DFT results

formula & system & method & remark & result \\
\hline
6-atom W cluster on the Ru(0001) surface & most stable cluster geometry obtained, surface reaction not included & RPBE & the same calculation in r2SCAN+rVV10 missed its lab check; a larger cell may hold a lower, longer shape & E$_b$/n relative to isolated adatoms (positive = attractive) 0.16 eV; dissociation energy for loss of one atom as an isolated adatom 0.57 eV; E$_{form}$ per atom (vs. bulk metal) 1.19 eV; average energy per atom needed to remove all atoms of the cluster from the surface to vacuum as free atoms 6.47 eV; fragmentation energy, N → 4 + 2 atoms, both fragments adsorbed 1.24 eV; fragmentation energy, N → 3 + 3 atoms, both fragments adsorbed 1.09 eV \\
Cu6 adsorbed on the α-cristobalite SiO$_2$(101) surface with 4.9 Si-H groups per nm² & most stable cluster geometry obtained, surface reaction not included & r2SCAN+rVV10 & this method missed its lab check; rests on an intact structure that is metastable against reacting with the surface & E$_b$/n relative to isolated adatoms (positive = attractive) 2.09 eV; E$_{form}$ per atom (vs. bulk metal) 1.70 eV; average energy per atom needed to remove all atoms of the cluster from the surface to vacuum as free atoms 2.44 eV; fragmentation energy, N → 4 + 2 atoms, both fragments adsorbed 2.84 eV; fragmentation energy, N → 3 + 3 atoms, both fragments adsorbed 4.15 eV \\